{"compound": "K6OSe2", "space_group": "P-3m1", "method": "HSE06", "theoretical smallest direct gap [eV]": 2.706, "median energy of the optical transitions [eV]": 6.646}